First-principles data

| compound | system | theory | remark | result |
|---|---|---|---|---|
| N(CH<sub>3</sub>)<sub>4</sub>⁺-assisted Si–N cleavage by aqueous OH⁻ in the Si(CH<sub>3</sub>)(NH<sub>2</sub>)<sub>2</sub>-NHSiH<sub>3</sub> model of SiCN | 1 M pre-complexed etchant, +3 explicit H2O, associative route | LC-ωPBE-D3(BJ)/SMD//B3LYP-D4 | this method missed its lab check | Gibbs energy of the reactant complex relative to the separated reactants (25 °C) 24.0 kJ/mol; Gibbs energy of the first transition state relative to the separated reactants (Si-O forms, 25 °C) 74.1 kJ/mol; Gibbs energy of the intermediate relative to the separated reactants (adduct, 25 °C) 50.7 kJ/mol; Gibbs energy of the second transition state relative to the separated reactants (Si-N breaks and H transfer, 25 °C) 69.9 kJ/mol; Gibbs energy of the product complex relative to the separated reactants (25 °C) -14.0 kJ/mol |
| HF<sub>2</sub>⁻-induced splitting of Ti(OH)F<sub>2</sub>-OTi(OH)<sub>3</sub> (TiO<sub>2</sub> model cluster) at its Ti–O bond under aqueous conditions | 3 extra explicit H2O, [etchant] = 1 M, incoming ligand coordinates to the metal first | LC-ωPBE-D3(BJ)/SMD//B3LYP-D4 | this method missed its lab check; includes the metal's uptake of water; the metal may hold too few waters; forms with a further bridge, which can be much lower, were left out | Gibbs energy of the reactant complex relative to the separated reactants (25 °C) -19.6 kJ/mol; Gibbs energy of the first transition state relative to the separated reactants (Ti-F forms and H transfer, 25 °C) 3.1 kJ/mol; Gibbs energy of the first intermediate relative to the separated reactants (with the bond whole and a new group other than water on the metal, 25 °C) -49.4 kJ/mol; Gibbs energy of the second transition state relative to the separated reactants (Ti-F forms, 25 °C) -18.4 kJ/mol; Gibbs energy of the second intermediate relative to the separated reactants (with the bond whole and a new group other than water on the metal, 25 °C) -74.2 kJ/mol; Gibbs energy of the third transition state relative to the separated reactants (2 H transfers, 25 °C) -18.7 kJ/mol |
| hydrolytic cleavage of the zirconium–oxygen bond of the ZrO<sub>2</sub> model compound Zr(OH)<sub>3</sub>-OZr(OH)<sub>3</sub> facilitated by aqueous NH<sub>3</sub> | 1 M etchant, +3 explicit H2O, hydrolytic cleavage | LC-ωPBE-D3(BJ)/SMD//B3LYP-D4 | this method missed its lab check; includes the metal's uptake of water; the metal may hold too few waters; forms with a further bridge, which can be much lower, were left out | Gibbs energy of the reactant complex relative to the separated reactants (25 °C) -94.3 kJ/mol; Gibbs energy of the product complex relative to the separated reactants (25 °C) -48.3 kJ/mol |
| the aqueous cleavage of the Si-Si bond of SiH(OH)-SiH2 in the ring SiH(OH)(SiH2)5 (a cluster model of amorphous silicon) by water | 3 further explicit waters, in pure water, direct path with no adduct | ωB97M-V/C-PCM//B3LYP-D4 | this method missed its lab check | Gibbs energy of the reactant complex relative to the separated reactants (25 °C) 17.9 kJ/mol; Gibbs energy of the first transition state relative to the separated reactants (Si-O forms, Si-Si breaks and H transfer, 25 °C) 101.7 kJ/mol; Gibbs energy of the intermediate relative to the separated reactants (with the bond broken and a new group on the center, 25 °C) 90.0 kJ/mol; Gibbs energy of the second transition state relative to the separated reactants (2 H transfers, 25 °C) 89.8 kJ/mol; Gibbs energy of the product complex relative to the separated reactants (25 °C) -74.0 kJ/mol |
| oxidation in aqueous solution of the Si-Si bond in Si(OH)F-Si on an edge of a ten-silicon-atom cage capped with H, mimicking a (100) face, by H<sub>2</sub>O<sub>2</sub> together with F⁻ ions | stepwise oxidation by 1 molar preassociated etchant with 3 added explicit waters | r2SCAN-D4/SMD//B3LYP-D4 | this method missed its lab check | Gibbs energy of the reactant complex relative to the separated reactants (25 °C) 3.1 kJ/mol; Gibbs energy of the first transition state relative to the separated reactants (Si-O forms and 2 H transfers, 25 °C) 23.5 kJ/mol; Gibbs energy of the intermediate relative to the separated reactants (adduct, 25 °C) 9.8 kJ/mol; Gibbs energy of the second transition state relative to the separated reactants (Si-O forms, Si-Si breaks, O-O breaks and 3 H transfers, 25 °C) 3.0 kJ/mol; Gibbs energy of the product complex relative to the separated reactants (25 °C) -504.5 kJ/mol |
| the aqueous cleavage of the Si-H bond of SiH(SiH3)(OH)-H (a cluster model of silicon) by F⁻ | 3 further explicit waters, etchant at 1 mol/L, associative path | ωB97M-V/SMD//B3LYP-D4 | this method missed its lab check | Gibbs energy of the reactant complex relative to the separated reactants (25 °C) 21.9 kJ/mol; Gibbs energy of the intermediate relative to the separated reactants (adduct, 25 °C) 30.4 kJ/mol; Gibbs energy of the second transition state relative to the separated reactants (Si-H breaks and 2 H transfers, 25 °C) 84.9 kJ/mol; Gibbs energy of the product complex relative to the separated reactants (25 °C) -43.6 kJ/mol |
| the aqueous cleavage of the Si-C bond of Si(OH)3-CH3 (a cluster model of a low-k organosilicate) by F⁻ | 4 further explicit waters, etchant at 1 mol/L, associative path | DLPNO-CCSD(T)/CBS//B3LYP-D4 plus ωB97M-V/SMD solvation | this method missed its lab check | Gibbs energy of the reactant complex relative to the separated reactants (25 °C) 17.5 kJ/mol; Gibbs energy of the first transition state relative to the separated reactants (Si-F forms, 25 °C) 56.7 kJ/mol; Gibbs energy of the intermediate relative to the separated reactants (adduct, 25 °C) 39.8 kJ/mol; Gibbs energy of the second transition state relative to the separated reactants (Si-C breaks and H transfer, 25 °C) 161.9 kJ/mol; Gibbs energy of the product complex relative to the separated reactants (25 °C) -71.3 kJ/mol |
| NH<sub>3</sub>-promoted hydrolytic cleavage of the Si–O bond of Si(NH<sub>2</sub>)(OH)<sub>2</sub>-OSiH<sub>3</sub> (a cluster representing silicon oxynitride) in water | 1 M etchant, 3 more waters treated explicitly, associative channel | r2SCAN-D4/SMD//B3LYP-D4 | this method missed its lab check | Gibbs energy of the reactant complex relative to the separated reactants (25 °C) 7.7 kJ/mol; Gibbs energy of the first transition state relative to the separated reactants (Si-O forms and H transfer, 25 °C) 36.1 kJ/mol; Gibbs energy of the intermediate relative to the separated reactants (adduct, 25 °C) -0.3 kJ/mol; Gibbs energy of the second transition state relative to the separated reactants (Si-O breaks, 25 °C) 41.6 kJ/mol; Gibbs energy of the product complex relative to the separated reactants (25 °C) 10.3 kJ/mol |